Compound  Space group  System  measured  Method  Result
In₂TeS  Ima2  +1% uniaxial strain along [100]  -  DFT (PBEsol)  energy difference ΔE with respect to the unstrained lattice 0.494 meV per atom; uniaxial tensile stress (negative in compression) 0.591 GPa
C11b TaNi₂  -  -  a = 3.16, c = 7.95 Å (Cr2Al type, X-ray powder diffraction)  DFT (PBE)  lattice constant a 3.173 Å; lattice constant c 7.899 Å; D_calc 12.46 g/cm^3; ⟨dNN⟩ 2.599 Å; shortest Ni–neighbor distance in the first coordination shell 2.599 Å; maximum first-shell Ni–neighbour separation r_max 2.638 Å